Task: estimate the B2GP-PLYP-D3(BJ)//ωB97X-D3(BJ) result for the gas-phase dissociative electron attachment e⁻ + InMe2(NEt2) → InMe(NEt2) + CH3⁻ (remark: not checked against measurements).
Answer: minimum energy thermochemically required for the reaction at 0 K 2.69 eV

Q: What does r2SCAN-D4//ωB97X-D3(BJ) give for the formation of the CO⁺/Rh(PH3)⁻ ion pair in electron collisions with free Rh(CO)(PH3) molecules (remark: not checked against measurements; a ground state's spin is unsure)?
A: The minimum energy thermochemically required for the reaction at 0 K is 15.35 eV.

Task: estimate the r2SCAN-D4//ωB97X-D3(BJ) result for electron-impact dissociative attachment of RuH(CO)2 gas forming Ru(CO)2 and H⁻ (remark: not checked against measurements).
Answer: minimum energy thermochemically required for the reaction at 0 K 1.99 eV

Task: estimate the ωB97M-V//ωB97X-D3(BJ) result for the gas-phase dissociative ionization e⁻ + Zr(MeCp) → Zr⁺ + MeCp + 2 e⁻ (remark: not checked against measurements; a ground state's spin is unsure; an atom's spin-orbit lowering may be too small).
Answer: minimum energy thermochemically required for the reaction at 0 K 10.44 eV